Simulation summary

Compound, Symmetry, Theory, Directionally averaged hole effective mass (harmonic mean) [m_e]
Bi₂S₂Se, P2/m, optB88-vdW, 0.177